Calculated properties

Compound & Symmetry & System & Functional & Remark & Surface formation energy [J/m²] \\
\hline
Sc$_2$PtPdGa$_4$ & Amm2, no. 38 & (010) surface, 4.2-Å-thick slab & GGA-PBEsol & - & 1.56 \\
CoNi5 & P4/mmm & (101) surface, 4.8 Å film & HSE & doubtful: it includes the strain energy of another functional's geometry & 1.62 \\